Computed values

| formula | symmetry | case | theory | frequency of the lowest Γ-point optical mode (negative values denote imaginary frequencies) [cm^-1] |
|---|---|---|---|---|
| triclinic C$_{10}$H$_{4}$Cl$_{5}$NO$_{2}$S | P$\bar{1}$, No. 2 | -3% [001] uniaxial strain, lateral dimensions fixed | rVV10 | 36.39 |